r2SCAN predicts that YIr2Ge2 (P4/nmm) has an optical absorption per unit volume of a small spherical particle in water between 400 and 700 nm of 18 μm²/μm³ and an optical absorption per unit volume of a small spherical particle in water between 700 and 1350 nm of 5.8 μm²/μm³.

r2SCAN gives cubic Sn3Ga2In (No. 224) an optical absorption per unit volume of a small spherical particle in water between 400 and 700 nm of 9.7 μm²/μm³ and an optical absorption per unit volume of a small spherical particle in water between 700 and 1350 nm of 1.9 μm²/μm³.

r2SCAN gives trigonal Ga2Pt2LaCa (No. 164) an optical absorption per unit volume of a small spherical particle in water between 400 and 700 nm of 26 μm²/μm³ and an optical absorption per unit volume of a small spherical particle in water between 700 and 1350 nm of 6.7 μm²/μm³.

r2SCAN gives orthorhombic CuMn3Ti4 (No. 47) an optical absorption per unit volume of a small spherical particle in water between 400 and 700 nm of 15 μm²/μm³ and an optical absorption per unit volume of a small spherical particle in water between 700 and 1350 nm of 6.8 μm²/μm³.

r2SCAN gives monoclinic Zn6PdSc2 (No. 12) an optical absorption per unit volume of a small spherical particle in water between 400 and 700 nm of 19 μm²/μm³ and an optical absorption per unit volume of a small spherical particle in water between 700 and 1350 nm of 4.4 μm²/μm³.

r2SCAN predicts that Sc2IrSi2 (P4/mbm) has an optical absorption per unit volume of a small spherical particle in water between 400 and 700 nm of 12 μm²/μm³ and an optical absorption per unit volume of a small spherical particle in water between 700 and 1350 nm of 6.5 μm²/μm³.

r2SCAN gives rhombohedral SnZn12Au6 (No. 166) an optical absorption per unit volume of a small spherical particle in water between 400 and 700 nm of 8.9 μm²/μm³ and an optical absorption per unit volume of a small spherical particle in water between 700 and 1350 nm of 2.2 μm²/μm³.

r2SCAN predicts that tetragonal Al4In3AgSr2 (No. 115) has an optical absorption per unit volume of a small spherical particle in water between 400 and 700 nm of 11 μm²/μm³ and an optical absorption per unit volume of a small spherical particle in water between 700 and 1350 nm of 5.3 μm²/μm³.

r2SCAN predicts that tetragonal Zn4Pd2Sr (No. 136) has an optical absorption per unit volume of a small spherical particle in water between 400 and 700 nm of 21 μm²/μm³ and an optical absorption per unit volume of a small spherical particle in water between 700 and 1350 nm of 6.1 μm²/μm³.

r2SCAN predicts that hexagonal Cr4GeSiC2 (No. 187) has an optical absorption per unit volume of a small spherical particle in water between 400 and 700 nm of 13 μm²/μm³ and an optical absorption per unit volume of a small spherical particle in water between 700 and 1350 nm of 4.4 μm²/μm³.

r2SCAN gives tetragonal Pd2TiCa (No. 123) an optical absorption per unit volume of a small spherical particle in water between 400 and 700 nm of 24 μm²/μm³ and an optical absorption per unit volume of a small spherical particle in water between 700 and 1350 nm of 4.9 μm²/μm³.

r2SCAN gives rhombohedral Be3Ti (No. 166) an optical absorption per unit volume of a small spherical particle in water between 400 and 700 nm of 15 μm²/μm³ and an optical absorption per unit volume of a small spherical particle in water between 700 and 1350 nm of 5.6 μm²/μm³.

r2SCAN gives La4CoSnBi (Cmcm) an optical absorption per unit volume of a small spherical particle in water between 400 and 700 nm of 15 μm²/μm³ and an optical absorption per unit volume of a small spherical particle in water between 700 and 1350 nm of 5.8 μm²/μm³.

r2SCAN predicts that cubic IrCo4Ta (No. 216) has an optical absorption per unit volume of a small spherical particle in water between 400 and 700 nm of 11 μm²/μm³ and an optical absorption per unit volume of a small spherical particle in water between 700 and 1350 nm of 4.0 μm²/μm³.

r2SCAN predicts that Mg5AgAu4 (P4/mmm) has an optical absorption per unit volume of a small spherical particle in water between 400 and 700 nm of 7.6 μm²/μm³ and an optical absorption per unit volume of a small spherical particle in water between 700 and 1350 nm of 2.2 μm²/μm³.

r2SCAN gives hexagonal CuMg3Y2 (No. 194) an optical absorption per unit volume of a small spherical particle in water between 400 and 700 nm of 25 μm²/μm³ and an optical absorption per unit volume of a small spherical particle in water between 700 and 1350 nm of 5.2 μm²/μm³.

r2SCAN gives orthorhombic Zn5Pd6 (No. 71) an optical absorption per unit volume of a small spherical particle in water between 400 and 700 nm of 21 μm²/μm³ and an optical absorption per unit volume of a small spherical particle in water between 700 and 1350 nm of 5.4 μm²/μm³.

r2SCAN predicts that Sc6MnSb2 (P-62m) has an optical absorption per unit volume of a small spherical particle in water between 400 and 700 nm of 17 μm²/μm³ and an optical absorption per unit volume of a small spherical particle in water between 700 and 1350 nm of 5.8 μm²/μm³.

r2SCAN gives cubic InNb6Sb (No. 200) an optical absorption per unit volume of a small spherical particle in water between 400 and 700 nm of 11 μm²/μm³ and an optical absorption per unit volume of a small spherical particle in water between 700 and 1350 nm of 4.2 μm²/μm³.

r2SCAN predicts that monoclinic AuMoTa (No. 11) has an optical absorption per unit volume of a small spherical particle in water between 400 and 700 nm of 7.8 μm²/μm³ and an optical absorption per unit volume of a small spherical particle in water between 700 and 1350 nm of 3.7 μm²/μm³.

r2SCAN gives orthorhombic CoZrSi3 (No. 65) an optical absorption per unit volume of a small spherical particle in water between 400 and 700 nm of 11 μm²/μm³ and an optical absorption per unit volume of a small spherical particle in water between 700 and 1350 nm of 5.3 μm²/μm³.

r2SCAN gives tetragonal RhNi2Co (No. 139) an optical absorption per unit volume of a small spherical particle in water between 400 and 700 nm of 10 μm²/μm³ and an optical absorption per unit volume of a small spherical particle in water between 700 and 1350 nm of 3.4 μm²/μm³.

r2SCAN predicts that Ag2Au6Sn (C2/m) has an optical absorption per unit volume of a small spherical particle in water between 400 and 700 nm of 22 μm²/μm³ and an optical absorption per unit volume of a small spherical particle in water between 700 and 1350 nm of 2.9 μm²/μm³.

r2SCAN gives monoclinic Bi2Pd7Se2 (No. 12) an optical absorption per unit volume of a small spherical particle in water between 400 and 700 nm of 16 μm²/μm³ and an optical absorption per unit volume of a small spherical particle in water between 700 and 1350 nm of 5.5 μm²/μm³.

r²SCAN+rVV10 gives Ag2PoSe3 (C2/c) an optical absorption per unit volume of a small spherical particle in water between 400 and 700 nm of 14 μm²/μm³ and an optical absorption per unit volume of a small spherical particle in water between 700 and 1350 nm of 2.8 μm²/μm³.

r2SCAN predicts that Mg15Bi (P-6m2) has an optical absorption per unit volume of a small spherical particle in water between 400 and 700 nm of 6.1 μm²/μm³ and an optical absorption per unit volume of a small spherical particle in water between 700 and 1350 nm of 1.5 μm²/μm³.

r2SCAN predicts that hexagonal CrLaGe3 (No. 194) has an optical absorption per unit volume of a small spherical particle in water between 400 and 700 nm of 10 μm²/μm³ and an optical absorption per unit volume of a small spherical particle in water between 700 and 1350 nm of 3.4 μm²/μm³.

r2SCAN predicts that Ca3Ag2Au9 (Immm) has an optical absorption per unit volume of a small spherical particle in water between 400 and 700 nm of 30 μm²/μm³ and an optical absorption per unit volume of a small spherical particle in water between 700 and 1350 nm of 4.1 μm²/μm³.

r2SCAN gives hexagonal AlY4N3 (No. 194) an optical absorption per unit volume of a small spherical particle in water between 400 and 700 nm of 23 μm²/μm³ and an optical absorption per unit volume of a small spherical particle in water between 700 and 1350 nm of 12 μm²/μm³.

r2SCAN gives orthorhombic ZnIrNiY2 (No. 44) an optical absorption per unit volume of a small spherical particle in water between 400 and 700 nm of 16 μm²/μm³ and an optical absorption per unit volume of a small spherical particle in water between 700 and 1350 nm of 5.8 μm²/μm³.

r2SCAN predicts that IrPdPt (P3m1) has an optical absorption per unit volume of a small spherical particle in water between 400 and 700 nm of 9.9 μm²/μm³ and an optical absorption per unit volume of a small spherical particle in water between 700 and 1350 nm of 1.5 μm²/μm³.

r2SCAN gives orthorhombic Ni4Y3Ge4 (No. 71) an optical absorption per unit volume of a small spherical particle in water between 400 and 700 nm of 13 μm²/μm³ and an optical absorption per unit volume of a small spherical particle in water between 700 and 1350 nm of 5.4 μm²/μm³.